DFT results

Crystal & Space group & Case & Functional & ΔEf(q = -2) with the Fermi energy at the VBM [eV] \\
\hline
Cd4TeSeS2 & I-42m & Cd vacancy (V_Cd), in the growth limit that most favours this defect & r2SCAN+rVV10 with HSE06 band edges & 3.73 \\